Calculated properties

Task: estimate the rVV10 result for VMgAsO2F8 in No. 8.
Answer: lowest optical phonon frequency at Γ (imaginary shown as negative) 32.86 cm-1